Computed values

r²SCAN run on LaPdAuGe2 (space group P4/nmm), 197Au Mössbauer spectrum finished: Au quadrupole splitting = -1.19 mm/s, V_zz(Au) = -11.2 ×10²¹ V/m², Au quadrupolar asymmetry parameter η_Q = 0.00
r²SCAN run on intermetallic YIrGa5 (space group P4/mmm, tetragonal), 193Ir Mössbauer resonance finished: Ir quadrupole splitting = 0.76 mm/s, V_zz(Ir) = 4.92 ×10²¹ V/m², Ir quadrupolar asymmetry parameter η_Q = 0.00
r²SCAN run on Ir2ZnSi (iridium zinc silicide) (space group Cmcm, orthorhombic), 193Ir Mössbauer resonance finished: Ir quadrupole splitting = 1.10 mm/s, V_zz(Ir) = 7.03 ×10²¹ V/m², Ir quadrupolar asymmetry parameter η_Q = 0.28
r²SCAN run on CaIrAs (calcium iridium arsenide) (space group Cmcm, orthorhombic), 193Ir Mössbauer resonance finished: Ir quadrupole splitting = 1.96 mm/s, V_zz(Ir) = 11.8 ×10²¹ V/m², Ir quadrupolar asymmetry parameter η_Q = 0.67
r²SCAN run on Sr2IrSi2 (strontium iridium silicide) (space group C2/m, monoclinic), 193Ir Mössbauer resonance finished: Ir quadrupole splitting = -1.59 mm/s, V_zz(Ir) = -9.20 ×10²¹ V/m², Ir quadrupolar asymmetry parameter η_Q = 0.86
r²SCAN run on intermetallic Sc4IrAu2 (space group R-3m, rhombohedral), 193Ir Mössbauer resonance finished: Ir quadrupole splitting = 0.39 mm/s, V_zz(Ir) = 2.53 ×10²¹ V/m², Ir quadrupolar asymmetry parameter η_Q = 0.00
r²SCAN run on intermetallic Sc5Au2 (space group Ibam, orthorhombic), 197Au Mössbauer resonance finished: Au quadrupole splitting = 1.75 mm/s, V_zz(Au) = 15.5 ×10²¹ V/m², Au quadrupolar asymmetry parameter η_Q = 0.62
r²SCAN run on Sc2Rh4Ir2C (scandium rhodium iridium carbide) (space group I4/mmm, tetragonal), 193Ir Mössbauer resonance finished: Ir quadrupole splitting = -1.67 mm/s, V_zz(Ir) = -10.8 ×10²¹ V/m², Ir quadrupolar asymmetry parameter η_Q = 0.00
r²SCAN run on intermetallic LaAu2Zn (space group Pnma, orthorhombic), 197Au Mössbauer resonance finished: Au quadrupole splitting = -2.19 mm/s, V_zz(Au) = -20.6 ×10²¹ V/m², Au quadrupolar asymmetry parameter η_Q = 0.18
r²SCAN run on intermetallic Ca2Ir (space group C2/m, monoclinic), 193Ir Mössbauer resonance finished: Ir quadrupole splitting = 0.86 mm/s, V_zz(Ir) = 5.19 ×10²¹ V/m², Ir quadrupolar asymmetry parameter η_Q = 0.68
r²SCAN run on PdRhIrO6 (space group P-31c), 193Ir Mössbauer spectrum finished: Ir quadrupole splitting = 1.41 mm/s, V_zz(Ir) = 9.13 ×10²¹ V/m², Ir quadrupolar asymmetry parameter η_Q = 0.00
r²SCAN run on intermetallic Ca4Pd7Au6 (space group Im-3m, cubic), 197Au Mössbauer resonance finished: Au quadrupole splitting = -2.05 mm/s, V_zz(Au) = -19.3 ×10²¹ V/m², Au quadrupolar asymmetry parameter η_Q = 0.00